Relaxed structures from a DFT study of V at the Σ11 (113)[1-10] symmetric tilt grain boundary in fcc Rh

They can include metastable forms and reference structures, such as a clean host or a free molecule. Learned potentials proposed many of the starting structures, and made any amorphous part.

A periodic cell (Rh167V), relaxed in r2SCAN with the first 21 atoms held:
168
Lattice="9.4061 4.4566 0 0 8.9132 0 0 0 27.7499" pbc="T T T"
Rh 1.344 3.24 0
Rh 4.031 3.24 0
Rh 6.719 3.24 0
Rh 0 7.696 0
Rh 2.687 7.696 0
Rh 5.375 7.696 0
Rh 8.062 7.696 0
Rh 0 1.211 1.266
Rh 1.344 5.667 1.266
Rh 4.031 5.668 1.266
Rh 6.719 5.668 1.266
Rh 2.687 10.124 1.266
Rh 5.375 10.124 1.266
Rh 8.062 10.124 1.266
Rh 0 1.211 26.484
Rh 1.344 5.667 26.484
Rh 4.031 5.668 26.484
Rh 6.719 5.668 26.484
Rh 2.687 10.124 26.484
Rh 5.375 10.124 26.484
Rh 8.062 10.124 26.484
Rh 2.686 3.651 2.326
Rh 5.373 3.651 2.327
Rh 1.342 8.106 2.328
Rh 4.03 8.105 2.327
Rh 6.717 8.107 2.327
Rh 9.404 8.107 2.326
Rh 8.06 12.562 2.327
Rh 1.343 1.629 3.507
Rh 2.688 6.085 3.509
Rh 5.378 6.086 3.511
Rh 8.062 6.085 3.507
Rh 4.03 10.542 3.507
Rh 6.714 10.543 3.511
Rh 9.405 10.542 3.509
Rh 1.342 4.052 4.648
Rh 4.029 4.052 4.647
Rh 6.718 4.052 4.647
Rh 0 8.509 4.648
Rh 2.685 8.509 4.648
Rh 5.372 8.508 4.647
Rh 8.062 8.509 4.647
Rh 0 2.029 5.793
Rh 2.683 2.028 5.793
Rh 1.341 6.484 5.794
Rh 4.029 6.484 5.793
Rh 6.717 6.484 5.792
Rh 5.372 10.94 5.792
Rh 8.06 10.94 5.793
Rh 2.686 4.459 6.943
Rh 5.374 4.46 6.94
Rh 8.063 4.459 6.939
Rh 1.342 8.919 6.945
Rh 4.028 8.916 6.939
Rh 6.717 8.917 6.94
Rh 9.404 8.915 6.943
Rh 1.343 2.441 8.095
Rh 4.042 2.432 8.069
Rh 2.688 6.891 8.088
Rh 5.375 6.889 8.089
Rh 8.05 6.889 8.069
Rh 6.717 11.345 8.088
Rh 9.404 11.348 8.088
Rh 0.003 0.418 9.235
Rh 1.342 4.868 9.234
Rh 4.024 4.866 9.238
Rh 6.715 4.869 9.235
Rh 2.681 9.331 9.236
Rh 5.375 9.325 9.235
Rh 8.066 9.322 9.238
Rh 0.022 2.84 10.399
Rh 2.662 2.839 10.398
Rh 5.363 2.84 10.372
Rh 1.342 7.271 10.367
Rh 4.03 7.308 10.361
Rh 6.727 7.296 10.372
Rh 8.059 11.765 10.361
Rh 8.065 5.274 11.546
Rh 4.026 9.731 11.546
Rh 1.342 0.852 11.582
Rh 0.017 5.241 11.577
Rh 2.666 5.241 11.577
Rh 5.366 5.271 11.554
Rh 6.725 9.728 11.554
V 1.341 3.247 12.607
Rh 3.999 3.241 12.612
Rh 6.733 3.254 12.608
Rh 0.002 7.709 12.606
Rh 2.679 7.709 12.606
Rh 5.355 7.711 12.608
Rh 8.089 7.698 12.612
Rh 1.34 5.682 13.864
Rh 4.028 5.676 13.874
Rh 6.712 5.687 13.872
Rh 9.389 5.699 13.857
Rh 5.374 10.144 13.872
Rh 8.058 10.133 13.874
Rh 2.697 10.156 13.857
Rh 1.34 3.287 15.043
Rh 4.027 3.26 15.141
Rh 6.721 3.258 15.139
Rh 2.683 7.715 15.143
Rh 5.366 7.715 15.14
Rh 8.059 7.717 15.142
Rh 9.404 12.171 15.143
Rh 1.342 0.833 16.179
Rh 0.004 5.27 16.196
Rh 2.681 5.27 16.196
Rh 5.373 5.277 16.198
Rh 8.067 5.279 16.197
Rh 4.024 9.736 16.197
Rh 6.717 9.734 16.198
Rh -0.001 2.835 17.382
Rh 2.684 2.836 17.381
Rh 5.373 2.839 17.376
Rh 1.341 7.294 17.379
Rh 4.027 7.295 17.38
Rh 6.715 7.296 17.376
Rh 8.062 11.752 17.38
Rh 0 0.413 18.514
Rh 1.342 4.868 18.517
Rh 4.029 4.87 18.516
Rh 6.717 4.87 18.519
Rh 2.683 9.327 18.514
Rh 5.373 9.326 18.519
Rh 8.061 9.326 18.516
Rh 1.343 2.44 19.661
Rh 4.03 2.44 19.661
Rh 2.687 6.895 19.665
Rh 5.373 6.895 19.664
Rh 8.061 6.896 19.661
Rh 6.718 11.352 19.664
Rh 9.405 11.352 19.665
Rh 2.686 4.462 20.811
Rh 5.373 4.463 20.809
Rh 8.062 4.462 20.81
Rh 1.342 8.919 20.808
Rh 4.028 8.919 20.81
Rh 6.716 8.919 20.809
Rh 9.404 8.919 20.811
Rh 2.684 2.029 21.957
Rh 1.341 6.486 21.957
Rh 4.029 6.486 21.957
Rh 6.719 6.487 21.953
Rh 9.405 6.486 21.957
Rh 5.37 10.944 21.953
Rh 8.059 10.942 21.957
Rh 1.342 4.055 23.102
Rh 4.029 4.055 23.102
Rh 6.717 4.055 23.101
Rh 2.686 8.512 23.102
Rh 5.373 8.512 23.101
Rh 8.061 8.512 23.102
Rh 9.404 12.969 23.102
Rh 1.342 1.63 24.242
Rh 2.686 6.086 24.242
Rh 5.374 6.087 24.242
Rh 8.06 6.087 24.241
Rh 4.031 10.543 24.242
Rh 6.717 10.543 24.242
Rh 9.405 10.543 24.242
Rh 2.686 3.649 25.424
Rh 5.373 3.649 25.423
Rh 1.341 8.106 25.423
Rh 4.029 8.106 25.423
Rh 6.716 8.106 25.423
Rh 9.403 8.106 25.424
Rh 8.06 12.563 25.423

A periodic cell (Rh167V), relaxed in r2SCAN with the first 21 atoms held:
168
Lattice="9.4061 4.4566 0 0 8.9132 0 0 0 27.7499" pbc="T T T"
Rh 1.344 3.24 0
Rh 4.031 3.24 0
Rh 6.719 3.24 0
Rh 0 7.696 0
Rh 2.687 7.696 0
Rh 5.375 7.696 0
Rh 8.062 7.696 0
Rh 0 1.211 1.266
Rh 1.344 5.667 1.266
Rh 4.031 5.668 1.266
Rh 6.719 5.668 1.266
Rh 2.687 10.124 1.266
Rh 5.375 10.124 1.266
Rh 8.062 10.124 1.266
Rh 0 1.211 26.484
Rh 1.344 5.667 26.484
Rh 4.031 5.668 26.484
Rh 6.719 5.668 26.484
Rh 2.687 10.124 26.484
Rh 5.375 10.124 26.484
Rh 8.062 10.124 26.484
Rh 2.686 3.65 2.326
Rh 5.372 3.65 2.325
Rh 1.343 8.107 2.326
Rh 4.029 8.107 2.326
Rh 6.716 8.106 2.325
Rh 9.405 8.107 2.325
Rh 8.062 12.562 2.325
Rh 1.344 1.631 3.507
Rh 2.687 6.085 3.508
Rh 5.374 6.085 3.508
Rh 8.062 6.086 3.507
Rh 4.029 10.543 3.507
Rh 6.717 10.543 3.507
Rh 9.405 10.542 3.508
Rh 1.342 4.053 4.649
Rh 4.03 4.052 4.649
Rh 6.718 4.053 4.647
Rh 0 8.509 4.646
Rh 5.372 8.51 4.645
Rh 8.06 8.509 4.647
Rh 2.686 8.512 4.652
Rh 2.685 2.034 5.797
Rh 1.34 6.485 5.794
Rh 4.029 6.485 5.794
Rh 6.716 6.482 5.792
Rh 9.397 6.484 5.779
Rh 5.378 10.941 5.779
Rh 8.06 10.939 5.793
Rh 0.002 4.462 6.944
Rh 2.686 4.46 6.94
Rh 5.37 4.462 6.944
Rh 8.06 4.463 6.941
Rh 1.347 8.926 6.942
Rh 4.025 8.926 6.943
Rh 6.718 8.92 6.942
Rh 1.359 2.442 8.113
Rh 4.014 2.442 8.113
Rh 2.687 6.874 8.078
Rh 5.377 6.911 8.077
Rh 8.066 6.897 8.084
Rh 6.714 11.353 8.084
Rh 9.402 11.368 8.077
Rh 0.002 0.419 9.229
Rh 1.362 4.844 9.246
Rh 4.009 4.843 9.246
Rh 6.713 4.871 9.23
Rh 5.37 9.332 9.229
Rh 8.065 9.327 9.23
Rh 2.686 9.358 9.25
Rh 0.032 2.838 10.363
V 2.686 2.847 10.385
Rh 5.338 2.838 10.363
Rh 1.35 7.296 10.368
Rh 4.021 7.296 10.367
Rh 6.694 7.294 10.366
Rh 8.082 11.751 10.366
Rh 1.36 0.846 11.535
Rh 0.001 5.269 11.543
Rh 2.685 5.252 11.534
Rh 5.371 5.269 11.543
Rh 8.066 5.271 11.544
Rh 6.712 9.728 11.543
Rh 4.012 9.759 11.535
Rh 1.343 3.258 12.582
Rh 4.026 3.258 12.582
Rh 6.716 3.251 12.597
Rh 2.684 7.737 12.615
Rh 5.373 7.696 12.612
Rh 8.059 7.708 12.597
Rh 9.402 12.152 12.612
Rh 1.343 5.678 13.868
Rh 4.024 5.678 13.868
Rh 6.712 5.685 13.866
Rh 9.401 5.688 13.867
Rh 2.683 10.141 13.864
Rh 5.371 10.144 13.867
Rh 8.061 10.142 13.866
Rh 1.346 3.252 15.139
Rh 4.022 3.252 15.139
Rh 6.714 3.257 15.135
Rh 2.684 7.707 15.14
Rh 5.371 7.715 15.139
Rh 8.06 7.714 15.135
Rh 9.403 12.171 15.139
Rh 1.341 0.818 16.195
Rh 2.686 5.272 16.195
Rh 5.372 5.274 16.195
Rh 8.059 5.274 16.194
Rh 4.03 9.731 16.195
Rh 6.718 9.73 16.194
Rh 9.405 9.73 16.195
Rh 2.685 2.837 17.385
Rh 5.373 2.836 17.376
Rh 1.341 7.293 17.378
Rh 4.029 7.293 17.378
Rh 6.717 7.293 17.378
Rh 9.403 7.293 17.376
Rh 8.059 11.75 17.377
Rh 1.341 4.87 18.519
Rh 4.03 4.869 18.519
Rh 6.716 4.868 18.517
Rh 9.404 4.868 18.517
Rh 2.685 9.324 18.518
Rh 5.373 9.325 18.517
Rh 8.06 9.325 18.517
Rh 1.343 2.438 19.66
Rh 4.029 2.438 19.66
Rh 2.686 6.895 19.664
Rh 5.375 6.894 19.664
Rh 8.062 6.894 19.663
Rh 6.717 11.351 19.663
Rh 9.404 11.351 19.664
Rh 2.685 4.462 20.81
Rh 5.373 4.462 20.81
Rh 8.06 4.462 20.809
Rh 1.341 8.919 20.81
Rh 4.03 8.918 20.81
Rh 6.717 8.918 20.809
Rh 9.404 8.918 20.81
Rh 2.685 2.029 21.957
Rh 1.341 6.485 21.956
Rh 4.029 6.485 21.956
Rh 6.716 6.485 21.957
Rh 9.404 6.485 21.957
Rh 5.372 10.942 21.957
Rh 8.059 10.942 21.957
Rh 1.342 4.055 23.102
Rh 4.029 4.055 23.102
Rh 6.717 4.055 23.102
Rh 2.686 8.511 23.101
Rh 5.373 8.511 23.102
Rh 8.061 8.511 23.102
Rh 9.404 12.968 23.102
Rh 1.342 1.629 24.242
Rh 2.686 6.086 24.242
Rh 5.374 6.086 24.242
Rh 8.061 6.086 24.242
Rh 4.03 10.543 24.242
Rh 6.718 10.543 24.242
Rh 9.404 10.543 24.242
Rh 2.685 3.649 25.424
Rh 5.373 3.649 25.424
Rh 1.342 8.106 25.423
Rh 4.029 8.106 25.423
Rh 6.716 8.106 25.424
Rh 9.404 8.106 25.424
Rh 8.06 12.562 25.424

A periodic cell (Rh167V), relaxed in r2SCAN with the first 21 atoms held:
168
Lattice="9.4061 4.4566 0 0 8.9132 0 0 0 27.7499" pbc="T T T"
Rh 1.344 3.24 0
Rh 4.031 3.24 0
Rh 6.719 3.24 0
Rh 0 7.696 0
Rh 2.687 7.696 0
Rh 5.375 7.696 0
Rh 8.062 7.696 0
Rh 0 1.211 1.266
Rh 1.344 5.667 1.266
Rh 4.031 5.668 1.266
Rh 6.719 5.668 1.266
Rh 2.687 10.124 1.266
Rh 5.375 10.124 1.266
Rh 8.062 10.124 1.266
Rh 0 1.211 26.484
Rh 1.344 5.667 26.484
Rh 4.031 5.668 26.484
Rh 6.719 5.668 26.484
Rh 2.687 10.124 26.484
Rh 5.375 10.124 26.484
Rh 8.062 10.124 26.484
Rh 2.686 3.65 2.327
Rh 5.375 3.651 2.33
Rh 1.342 8.107 2.326
Rh 4.028 8.107 2.325
Rh 6.715 8.108 2.33
Rh 9.404 8.107 2.327
Rh 8.062 12.563 2.325
Rh 1.343 1.629 3.508
Rh 0 6.086 3.508
Rh 2.686 6.086 3.508
Rh 5.373 6.086 3.507
Rh 8.062 6.086 3.507
Rh 4.03 10.543 3.507
Rh 6.718 10.542 3.507
Rh 1.342 4.053 4.648
Rh 4.03 4.053 4.647
Rh 6.718 4.054 4.646
Rh 0 8.511 4.647
Rh 2.685 8.51 4.647
Rh 5.372 8.51 4.646
Rh 8.061 8.51 4.648
Rh 2.686 2.028 5.795
Rh 1.341 6.488 5.796
Rh 4.027 6.486 5.791
Rh 6.715 6.486 5.792
Rh 9.403 6.484 5.795
Rh 5.373 10.943 5.792
Rh 8.061 10.942 5.791
Rh 2.687 4.462 6.941
Rh 5.373 4.46 6.941
Rh 8.052 4.46 6.926
Rh 1.342 8.923 6.947
Rh 4.038 8.916 6.926
Rh 6.716 8.917 6.941
Rh 9.403 8.918 6.941
Rh 1.343 2.439 8.087
Rh 4.03 2.435 8.088
Rh 0.001 6.902 8.085
Rh 2.685 6.902 8.085
Rh 5.375 6.894 8.091
Rh 8.062 6.892 8.088
Rh 6.717 11.351 8.09
Rh 1.342 4.858 9.227
Rh 4.03 4.884 9.227
Rh 6.723 4.873 9.235
Rh 5.367 9.33 9.235
Rh 8.06 9.341 9.227
Rh 0.016 0.421 9.257
Rh 2.668 9.333 9.256
Rh 0.01 2.816 10.373
Rh 2.673 2.815 10.373
Rh 5.372 2.841 10.372
Rh 1.342 7.316 10.375
Rh 4.021 7.301 10.37
Rh 6.717 7.297 10.372
Rh 8.068 11.757 10.371
Rh 8.094 5.279 11.546
Rh 3.995 9.736 11.547
V 1.341 0.815 11.582
Rh 0.011 5.275 11.557
Rh 2.673 5.274 11.556
Rh 5.35 5.277 11.552
Rh 6.74 9.734 11.552
Rh 1.341 3.205 12.589
Rh 4.023 3.256 12.606
Rh 6.721 3.26 12.605
Rh 0.018 7.749 12.592
Rh 2.664 7.748 12.592
Rh 5.366 7.717 12.605
Rh 8.064 7.712 12.606
Rh 0.012 1.231 13.847
Rh 2.667 10.144 13.847
Rh 1.339 5.71 13.88
Rh 4.034 5.662 13.882
Rh 6.72 5.683 13.872
Rh 5.366 10.139 13.872
Rh 8.051 10.118 13.882
Rh 1.341 3.26 15.134
Rh 4.029 3.251 15.137
Rh 6.716 3.255 15.135
Rh 2.687 7.714 15.13
Rh 5.37 7.712 15.134
Rh 8.058 7.707 15.137
Rh 9.399 12.17 15.13
Rh 1.342 0.821 16.19
Rh -0.001 5.275 16.191
Rh 2.685 5.275 16.191
Rh 5.374 5.274 16.201
Rh 8.056 5.27 16.205
Rh 4.034 9.727 16.206
Rh 6.716 9.731 16.2
Rh 2.685 2.835 17.377
Rh 5.374 2.836 17.378
Rh 1.342 7.293 17.377
Rh 4.027 7.292 17.377
Rh 6.715 7.293 17.378
Rh 9.404 7.292 17.377
Rh 8.062 11.749 17.377
Rh 1.342 4.868 18.518
Rh 4.028 4.867 18.518
Rh 6.717 4.868 18.518
Rh 9.405 4.867 18.517
Rh 2.684 9.324 18.517
Rh 5.373 9.324 18.518
Rh 8.061 9.323 18.518
Rh 1.343 2.438 19.663
Rh 4.029 2.437 19.663
Rh 0 6.895 19.663
Rh 2.686 6.895 19.663
Rh 5.373 6.894 19.664
Rh 8.062 6.893 19.663
Rh 6.718 11.351 19.664
Rh 2.686 4.461 20.81
Rh 5.375 4.461 20.808
Rh 8.061 4.461 20.811
Rh 1.342 8.918 20.811
Rh 4.028 8.918 20.811
Rh 6.715 8.918 20.808
Rh 9.404 8.918 20.81
Rh 2.685 2.028 21.957
Rh 1.341 6.484 21.956
Rh 4.028 6.484 21.956
Rh 6.716 6.486 21.956
Rh 9.404 6.485 21.957
Rh 5.372 10.942 21.957
Rh 8.06 10.941 21.956
Rh 1.342 4.054 23.103
Rh 4.029 4.054 23.102
Rh 6.716 4.055 23.101
Rh 2.686 8.511 23.103
Rh 5.374 8.511 23.101
Rh 8.061 8.511 23.102
Rh 9.404 12.967 23.103
Rh 1.342 1.629 24.242
Rh 2.686 6.086 24.242
Rh 5.373 6.086 24.242
Rh 8.061 6.086 24.242
Rh 4.03 10.542 24.243
Rh 6.717 10.543 24.242
Rh 9.405 10.542 24.243
Rh 2.685 3.649 25.424
Rh 5.373 3.649 25.424
Rh 1.341 8.106 25.424
Rh 4.029 8.106 25.424
Rh 6.716 8.106 25.424
Rh 9.404 8.106 25.424
Rh 8.06 12.562 25.424

A periodic cell (Rh167V), relaxed in r2SCAN with the first 21 atoms held:
168
Lattice="9.4061 4.4566 0 0 8.9132 0 0 0 27.7499" pbc="T T T"
Rh 1.344 3.24 0
Rh 4.031 3.24 0
Rh 6.719 3.24 0
Rh 0 7.696 0
Rh 2.687 7.696 0
Rh 5.375 7.696 0
Rh 8.062 7.696 0
Rh 0 1.211 1.266
Rh 1.344 5.667 1.266
Rh 4.031 5.668 1.266
Rh 6.719 5.668 1.266
Rh 2.687 10.124 1.266
Rh 5.375 10.124 1.266
Rh 8.062 10.124 1.266
Rh 0 1.211 26.484
Rh 1.344 5.667 26.484
Rh 4.031 5.668 26.484
Rh 6.719 5.668 26.484
Rh 2.687 10.124 26.484
Rh 5.375 10.124 26.484
Rh 8.062 10.124 26.484
Rh 2.686 3.65 2.326
Rh 5.373 3.65 2.325
Rh 1.341 8.106 2.326
Rh 4.03 8.107 2.326
Rh 6.717 8.107 2.327
Rh 9.405 8.107 2.325
Rh 8.06 12.564 2.327
Rh 1.343 1.63 3.507
Rh 2.687 6.086 3.509
Rh 5.375 6.085 3.508
Rh 8.061 6.087 3.508
Rh 4.03 10.543 3.507
Rh 6.718 10.544 3.508
Rh 9.404 10.542 3.508
Rh 1.341 4.054 4.647
Rh 4.031 4.053 4.647
Rh 6.72 4.055 4.649
Rh 0 8.51 4.646
Rh 2.686 8.51 4.646
Rh 5.372 8.51 4.646
Rh 8.059 8.511 4.649
Rh 2.685 2.028 5.791
Rh 1.342 6.486 5.793
Rh 4.028 6.486 5.793
Rh 6.715 6.486 5.792
Rh 9.404 6.486 5.792
Rh 5.372 10.943 5.791
Rh 8.061 10.943 5.792
Rh 2.686 4.461 6.939
Rh 5.373 4.461 6.939
Rh 8.061 4.462 6.938
Rh 1.343 8.919 6.938
Rh 4.028 8.919 6.938
Rh 6.717 8.918 6.938
Rh 9.404 8.918 6.939
Rh 1.341 2.436 8.084
Rh 4.032 2.436 8.084
Rh 0 6.894 8.084
Rh 2.687 6.897 8.089
Rh 5.373 6.894 8.084
Rh 8.06 6.894 8.086
Rh 6.718 11.351 8.086
Rh 1.341 4.869 9.232
Rh 4.03 4.87 9.232
Rh 6.717 4.867 9.232
Rh 9.397 4.87 9.217
Rh 2.685 9.33 9.235
Rh 5.38 9.326 9.217
Rh 8.06 9.323 9.233
Rh 0.002 2.837 10.375
Rh 2.685 2.83 10.362
Rh 5.369 2.837 10.375
Rh 1.344 7.3 10.374
Rh 4.026 7.3 10.374
Rh 6.717 7.296 10.374
Rh 8.059 11.753 10.374
Rh 2.686 5.256 11.539
Rh 5.381 5.29 11.542
Rh 9.396 9.746 11.542
Rh 1.357 0.824 11.584
Rh 8.068 5.277 11.556
Rh 4.014 9.737 11.583
Rh 6.71 9.733 11.556
Rh 1.368 3.239 12.615
Rh 4.001 3.24 12.615
Rh 6.707 3.258 12.612
Rh 0.003 7.716 12.611
Rh 2.685 7.733 12.624
Rh 5.367 7.717 12.611
Rh 8.067 7.715 12.612
Rh 0.031 1.232 13.873
Rh 1.343 5.676 13.873
Rh 4.022 5.676 13.873
Rh 6.693 5.682 13.874
V 2.684 10.134 13.874
Rh 5.334 10.145 13.874
Rh 8.079 10.139 13.874
Rh 1.367 3.239 15.134
Rh 4 3.239 15.134
Rh 6.706 3.258 15.138
Rh 0.002 7.716 15.138
Rh 2.684 7.733 15.126
Rh 5.366 7.716 15.138
Rh 8.067 7.714 15.138
Rh 1.357 0.825 16.164
Rh 2.686 5.257 16.209
Rh 5.382 5.291 16.206
Rh 8.067 5.277 16.193
Rh 4.014 9.738 16.165
Rh 6.71 9.734 16.192
Rh 9.396 9.747 16.206
Rh 0.002 2.837 17.374
Rh 2.685 2.83 17.386
Rh 5.368 2.837 17.374
Rh 1.344 7.3 17.375
Rh 4.026 7.3 17.375
Rh 6.717 7.296 17.375
Rh 8.059 11.753 17.375
Rh 1.34 4.868 18.517
Rh 4.03 4.868 18.518
Rh 6.717 4.866 18.517
Rh 9.397 4.868 18.532
Rh 2.685 9.329 18.514
Rh 5.38 9.325 18.532
Rh 8.059 9.322 18.517
Rh 1.34 2.437 19.665
Rh 4.032 2.437 19.665
Rh -0.001 6.895 19.666
Rh 2.686 6.897 19.66
Rh 5.372 6.895 19.665
Rh 8.06 6.894 19.663
Rh 6.718 11.351 19.663
Rh 2.685 4.461 20.81
Rh 5.373 4.461 20.811
Rh 8.061 4.462 20.811
Rh 1.343 8.919 20.812
Rh 4.028 8.918 20.812
Rh 6.716 8.918 20.811
Rh 9.404 8.918 20.81
Rh 2.685 2.027 21.958
Rh 1.342 6.485 21.957
Rh 4.027 6.485 21.957
Rh 6.715 6.485 21.958
Rh 9.404 6.486 21.958
Rh 5.372 10.942 21.958
Rh 8.061 10.942 21.958
Rh 1.341 4.054 23.102
Rh 4.03 4.055 23.102
Rh 6.719 4.055 23.1
Rh -0.001 8.511 23.103
Rh 2.686 8.511 23.104
Rh 5.372 8.511 23.103
Rh 8.058 8.512 23.1
Rh 1.342 1.63 24.243
Rh 2.686 6.085 24.242
Rh 5.374 6.085 24.243
Rh 8.06 6.087 24.242
Rh 4.03 10.543 24.244
Rh 6.717 10.544 24.242
Rh 9.404 10.542 24.243
Rh 2.685 3.649 25.424
Rh 5.372 3.649 25.425
Rh 1.341 8.105 25.424
Rh 4.029 8.105 25.425
Rh 6.717 8.106 25.423
Rh 9.404 8.106 25.425
Rh 8.06 12.563 25.423

A slab (Rh167V), relaxed in r2SCAN with the first 21 atoms held:
168
Lattice="9.4061 4.4566 0 0 8.9132 0 0 0 39.15" pbc="T T F"
Rh 1.341 5.662 18.885
Rh 4.028 5.662 18.885
Rh 6.716 5.662 18.885
Rh 9.403 5.662 18.885
Rh 2.685 10.119 18.885
Rh 5.372 10.119 18.885
Rh 8.059 10.119 18.885
Rh 1.341 3.236 20.149
Rh 4.028 3.236 20.149
Rh 6.716 3.236 20.149
Rh 2.685 7.693 20.149
Rh 5.372 7.693 20.149
Rh 8.059 7.693 20.149
Rh 9.403 12.149 20.149
Rh 1.341 5.663 21.413
Rh 4.028 5.664 21.413
Rh 6.716 5.664 21.413
Rh 9.403 5.664 21.413
Rh 2.685 10.12 21.413
Rh 5.372 10.12 21.413
Rh 8.059 10.12 21.413
Rh 1.339 5.701 6.478
Rh 4.027 5.701 6.478
Rh 6.714 5.701 6.478
Rh 9.402 5.701 6.478
Rh 2.683 10.158 6.478
Rh 5.371 10.158 6.478
Rh 8.058 10.158 6.478
Rh 1.341 3.256 7.441
Rh 4.029 3.256 7.441
Rh 6.716 3.256 7.441
Rh 2.685 7.712 7.441
Rh 5.372 7.713 7.441
Rh 8.06 7.713 7.441
Rh 9.403 12.169 7.441
Rh 1.34 0.791 8.648
Rh 2.684 5.248 8.648
Rh 5.371 5.248 8.648
Rh 8.059 5.248 8.648
Rh 4.028 9.704 8.648
Rh 6.715 9.704 8.648
Rh 9.403 9.704 8.648
Rh 2.684 2.836 9.777
Rh 5.371 2.836 9.777
Rh 1.34 7.292 9.777
Rh 4.027 7.292 9.777
Rh 6.715 7.293 9.777
Rh 9.402 7.292 9.777
Rh 8.059 11.749 9.777
Rh 1.341 4.865 10.913
Rh 4.028 4.865 10.913
Rh 6.716 4.865 10.913
Rh 9.403 4.865 10.913
Rh 2.684 9.321 10.913
Rh 5.372 9.321 10.913
Rh 8.059 9.321 10.913
Rh 1.34 2.433 12.053
Rh 4.027 2.433 12.053
Rh 2.683 6.89 12.053
Rh 5.371 6.89 12.053
Rh 8.058 6.89 12.053
Rh 6.714 11.346 12.053
Rh 9.402 11.346 12.053
Rh 2.683 4.458 13.217
Rh 5.37 4.458 13.217
Rh 8.058 4.458 13.217
Rh 1.339 8.915 13.217
Rh 4.027 8.915 13.217
Rh 6.714 8.915 13.217
Rh 9.402 8.915 13.217
Rh 2.683 2.026 14.352
Rh 1.339 6.483 14.352
Rh 4.027 6.483 14.352
Rh 6.714 6.483 14.352
Rh 9.402 6.483 14.352
Rh 5.37 10.939 14.352
Rh 8.058 10.939 14.352
Rh 1.34 4.048 15.504
Rh 4.027 4.048 15.504
Rh 6.715 4.048 15.504
Rh 2.684 8.505 15.504
Rh 5.371 8.505 15.504
Rh 8.058 8.505 15.504
Rh 9.402 12.961 15.504
Rh 1.34 1.623 16.642
Rh 2.684 6.08 16.642
Rh 5.371 6.08 16.642
Rh 8.059 6.08 16.642
Rh 4.028 10.537 16.642
Rh 6.715 10.537 16.642
Rh 9.402 10.537 16.642
Rh 2.684 3.644 17.821
Rh 5.371 3.644 17.821
Rh 1.34 8.1 17.821
Rh 4.027 8.1 17.821
Rh 6.715 8.1 17.822
Rh 9.402 8.101 17.821
Rh 8.059 12.557 17.822
Rh 2.683 3.645 22.472
Rh 5.37 3.645 22.472
Rh 1.34 8.102 22.473
Rh 4.027 8.101 22.473
Rh 6.714 8.101 22.473
Rh 9.402 8.102 22.472
Rh 8.059 12.558 22.473
Rh 1.341 1.626 23.654
Rh 2.684 6.082 23.656
Rh 5.372 6.082 23.654
Rh 8.061 6.082 23.657
Rh 4.027 10.539 23.653
Rh 6.712 10.539 23.657
Rh 9.401 10.538 23.654
Rh 1.34 4.051 24.796
Rh 4.028 4.051 24.796
Rh 6.715 4.052 24.797
Rh 2.684 8.511 24.801
Rh 5.369 8.508 24.797
Rh 8.058 8.509 24.797
Rh 9.404 12.964 24.796
Rh 2.683 2.032 25.94
Rh 1.339 6.483 25.934
Rh 4.027 6.483 25.934
Rh 6.714 6.482 25.936
Rh 9.396 6.483 25.924
Rh 5.376 10.94 25.924
Rh 8.058 10.938 25.936
Rh 0 4.459 27.101
Rh 2.684 4.458 27.095
Rh 5.367 4.459 27.101
Rh 8.057 4.464 27.098
Rh 1.346 8.921 27.101
Rh 4.022 8.922 27.101
Rh 6.716 8.92 27.098
Rh 2.684 6.872 28.231
Rh 5.374 6.906 28.23
Rh 8.062 6.897 28.242
Rh 6.713 11.353 28.242
Rh 9.4 11.362 28.229
Rh 1.355 2.441 28.253
Rh 4.013 2.441 28.253
Rh 0.004 0.412 29.367
Rh 1.362 4.833 29.39
Rh 4.006 4.833 29.389
Rh 6.712 4.866 29.37
Rh 5.364 9.326 29.367
Rh 8.062 9.323 29.37
Rh 2.684 9.37 29.397
Rh 0.034 2.816 30.494
Rh 5.333 2.817 30.495
Rh 1.348 7.279 30.494
Rh 4.02 7.279 30.494
Rh 6.692 7.276 30.498
Rh 8.082 11.733 30.499
V 2.684 2.85 30.555
Rh 1.358 0.841 31.692
Rh 0.001 5.275 31.702
Rh 2.684 5.286 31.682
Rh 5.368 5.275 31.703
Rh 8.069 5.277 31.695
Rh 6.708 9.733 31.694
Rh 4.011 9.753 31.692
Rh 1.365 3.267 32.637
Rh 4.002 3.267 32.637
Rh 6.723 3.261 32.648
Rh 8.049 7.717 32.648
Rh 0.004 7.715 32.669
Rh 5.363 7.715 32.67
Rh 2.683 7.754 32.675
